Calculated properties

With PBE0-1/3, we obtain for antimony substituting for selenium in MgCd₂SSe₂ (space group Imm2) (1/10 substitution) a calculated widest gap near the Fermi level of 2.054 eV, a calculated gap between filled and empty levels of 2.054 eV, a net spin moment of the cell of 1 μB and a largest spin moment on one atom of 0.331 μB.

Calculations on CsPO2H2 (space group Pnma) with DFT-PBEsol yield a calculated widest gap near the Fermi level of 5.070 eV and a calculated gap between filled and empty levels of 5.070 eV.

Calculations on a neutral cadmium-on-lanthanum antisite defect in LaAgCdP₂ (space group P3m1) (45-atom simulation cell) with WC yield a calculated widest gap near the Fermi level of 0.203 eV and a calculated gap between filled and empty levels of 0.000 eV.

Calculations on Sc₃InGa₂N₆ (space group Amm2) with OFR2 yield a calculated widest gap near the Fermi level of 0.952 eV and a calculated gap between filled and empty levels of 0.952 eV.